Computed values

| Compound | Symmetry | Method | Mean distance from the Pd site to its 2 nearest neighbours [Å] |
|---|---|---|---|
| Pd₂Ni₃B₂ | C2/m, no. 12 | r2SCAN | 2.225 |